Simulation summary

- BN, Br migration by the interstitial mechanism, hexagonal, charge +1: DFT-HSE06 (remark: this method missed its lab check) energy barrier for diffusion within the (0 0 1) plane 0.19 eV
- bixbyite indium(III) oxide, Mn_i migration, +3 charge state, unpaired electrons: 4: DFT-HSE06 (remark: r2SCAN's barrier changed by +0.40 eV from the smaller supercell to the larger, so it may not be converged in the cell's size) migration barrier in all three dimensions 0.74 eV
- ZrO2, H migration by the interstitial mechanism, tetragonal, charge -1: DFT-r2SCAN (remark: this method missed its lab check) migration energy for three-dimensional diffusion 1.12 eV
- zinc blende boron arsenide, Br_i migration, +1 charge state: DFT-HSE06 migration barrier in all three dimensions 1.23 eV
- diamond-cubic carbon, Fe_i migration, +1 charge state, unpaired electrons: 1: DFT-r2SCAN migration barrier in all three dimensions 1.41 eV
- hexagonal lanthana, vacancy-assisted diffusion of substitutional Be on La sites, -4 charge state: CCSD(T) embedded in RPA+ (remark: The guest and the vacancy have formal charges of one sign, so they may repel, and be kept together only by the definition; In earlier runs, with structures that HSE06 relaxed itself, its barrier was 0.81 eV, so r2SCAN's may not suit this or the later methods; this method missed its lab check) energy barrier for diffusion within the (0 0 1) plane 1.13 eV
- Ti (P63/mmc), Zr migration by the vacancy mechanism, hcp, on Ti's site, paired with a vacancy of Ti: DFT-r2SCAN migration barrier in all three dimensions 0.75 eV, highest saddle-point energy for solute jumps 0.29 eV, Qd 2.91 eV, energy required to form a vacancy 2.34 eV, vacancy–solute binding energy (positive values indicate attraction) 0.18 eV [observed: Ti (β, Im-3m): activation energy of diffusion 1.5351 eV (for Zr, above about 1200 C, radioactive tracer)]
- rock salt magnesium oxide, Pt_i migration, neutral: DFT-HSE06 migration barrier in all three dimensions 0.89 eV
- corundum aluminum oxide, Ag_i migration, +2 charge state, unpaired electrons: 1: DFT-r2SCAN migration barrier in all three dimensions 2.06 eV
- wurtzite gallium nitride, Na_i migration, +1 charge state: CCSD(T) embedded in RPA+ (remark: this method missed its lab check) migration barrier along [0 0 1] 2.58 eV
- α-quartz germania, Ni_i migration, +1 charge state, unpaired electrons: 1: DFT-HSE06 migration barrier along [0 0 1] 0.28 eV
- Y2O3, Ge migration by the vacancy mechanism, bixbyite, on Y's site, paired with a vacancy of Y, charge -2: RPA+ on r2SCAN's orbitals (remark: this method missed its lab check) migration energy for three-dimensional diffusion 2.54 eV